Simulation summary

DFT (r2SCAN) run on CaAs2O6 in P-31m finished: εs = 9.7
DFT (r2SCAN) run on Cs2Na3GdO4 in No. 72 finished: enthalpy of formation = -1.83 eV/atom